First-principles data

Formula  System  Method  Remark  Result
a free-standing (111) film of 6 cation layers cut from polar orthorhombic (Pca21) ZrO2  polar axis c, with 1 × (OH⁻ added on the positive face and H⁺ added on the negative face) per 46 Å² cell  r2SCAN+rVV10  not checked against measurements  mean M–(μ_2-O) bond distance on the face with negative bound charge 2.01 angstrom; average Bader charge of O bonded to 2 cations at the negative polar face -1.28 e; mean M–(μ_3-O) bond distance on the face with negative bound charge 2.16 angstrom; average Bader charge of O bonded to 3 cations at the negative polar face -1.34 e; mean M–(μ_4-O) bond distance on the face with negative bound charge 2.19 angstrom; average Bader charge of O bonded to 4 cations at the negative polar face -1.34 e
free-standing (011) slab of polar orthorhombic (Pca21) Hf0.5Zr0.5O2 with 8 cation layers  -1.5% in-plane biaxial strain, no adsorbates, polar axis along [001], Hf and Zr on alternating planes  r2SCAN+rVV10  not checked against measurements; it may have no barrier to the lower form; only metastable  mean M–(μ_2-O) bond distance on the face with negative bound charge 2.00 angstrom; average Bader charge of O bonded to 2 cations at the negative polar face -1.24 e; mean M–(μ_3-O) bond distance on the face with negative bound charge 2.10 angstrom; average Bader charge of O bonded to 3 cations at the negative polar face -1.31 e